Simulation summary

Pca2_1 HfO2 (011) slab in vacuum (8 cation layers), polar axis along c, 3 HF adsorbed on each surface per 37 Å² cell | r2SCAN+rVV10 (remark: not checked against measurements) | energy of the crystal that it was cut from relative to the bulk monoclinic (P21/c) phase: 44.8 meV per cation